Formula & Case & Functional & Remark & Defect-induced shift of the same atom's O K-edge onset [eV] & Centre-of-gravity shift of the O K-edge absorption spectrum with respect to the same atom in the defect-free cell [eV] \\
\hline
low-density amorphous InGaZnO₄ (4.75 g/cm³) & O atom (neighbours In at 2.09 Å (which has 5 O), In at 2.14 Å (5 O), In at 2.22 Å (5 O), In at 2.32 Å (5 O); 2.66 Å from the defect) at an O vacancy (charge +2; the missing O was bonded to 3 In; nearest metals In at 2.3 Å, In at 2.5 Å, In at 2.7 Å, Ga at 3.2 Å and Ga at 3.6 Å) & r²SCAN with half a core hole & such values missed their lab check; a learned potential made the glass & -0.08 & -0.38 \\